DFT results

Crystal, Symmetry, Case, Method, Remark, Result
diamond-cubic Ge, Fd-3m, "Al on Ge's site next to N on Ge's site, at the measured lattice, charge -1, spin 1/2, about Cs symmetry, nucleus: Ge with 3 Ge at 2.45 to 2.46 Å, with the most spin", PBEsol on HSE06 geometries, this charge is never the stable one, integrated spin magnetization in the atom's Voronoi volume 0.284 electrons
a-Al₂O₃ on a-InGaZn₄O₇, -, Zn atom (bonded to 4 O at 1.92 to 2.02 Å; 4.3 Å from the defect's centre; 5.1 Å into the amorphous InGaZn4O7 from the interface) at N on O's site with added H (charge +3; spin moment 1 μB; 5.8 Å into the amorphous InGaZn4O7 from the interface) in a stack, PBEsol ΔSCF on HSE06 geometries, atoms' shifts narrowly missed their lab check; one small model of the interface; the mean of any spin-split line; includes a wider rearrangement of the stack; atoms move off their sites, Zn 2p core-level shift relative to the same atom in the defect-free structure 0.78 eV